RPBE//rev-vdW-DF2 predicts that splitting of CHCC(CH)CHC* into co-products CHCCHC* and CHC* on the (10-15) face of ruthenium has a barrier height from the adsorbed reactant to the transition state of 0.41 eV. optB88-vdW//rev-vdW-DF2 predicts that the decomposition of surface-bound SiH2CH3 to surface-bound SiHCH3 and hydrogen adatom on Mo(110) (remark: the same calculation in rev-vdW-DF2 missed its lab check) has a barrier height from the adsorbed reactant to the transition state of 0.08 eV.